Calculated properties

At the PBEsol level, antifluorite sodium selenide (Fm-3m) (ε_[001] = +2%, uniaxial) shows an energy difference ΔE with respect to the unstrained lattice of 1.179 meV/atom and a σ_uniaxial (tensile > 0) of 0.776 GPa. At the SevenNet-0 (machine-learned potential) level, NbTi2N3 (P-3m1) (+2.4% isotropic strain within the (0001) plane) shows an energy difference ΔE with respect to the unstrained lattice of 10.38 meV/atom and a mean in-plane stress σ∥ (positive = tensile) of 6.844 GPa. At the MACE-MPA-0 (machine-learned potential) level, NiFeSi2O6 (R-3) (+2% isotropic strain within the (0001) plane) shows an energy difference ΔE with respect to the unstrained lattice of 7.223 meV/atom and a mean in-plane stress σ∥ (positive = tensile) of 5.088 GPa. According to PET-MAD-S 1.6 (machine-learned potential), monoclinic lithium metatitanate (-1% isotropic strain within the (100) plane) has an energy difference ΔE with respect to the unstrained lattice of 1.131 meV/atom and a mean in-plane stress σ∥ (positive = tensile) of -2.147 GPa.